{"compound": "monoclinic ordered In₀.₈Al₀.₂P₀.₄As₀.₆", "space_group": "Cm", "system": "(010) surface plane, t_film = 6.3 Å", "method": "HISS", "conduction band minimum below the vacuum level [eV]": 4.5}
{"compound": "Bi2Sb2S3Se3", "system": "sheet", "method": "HISS", "remark": "doubtful", "conduction band minimum below the vacuum level [eV]": 4.2}
{"compound": "orthorhombic Sc₂S₂Se", "space_group": "Immm", "system": "(100) surface plane, t_film = 11.1 Å", "method": "PBEsol", "conduction band minimum below the vacuum level [eV]": 4.1}
{"compound": "CsAlSe2", "space_group": "C2/c", "system": "(001) surface, 11.1 Å film", "method": "PBEsol", "conduction band minimum below the vacuum level [eV]": 2.7}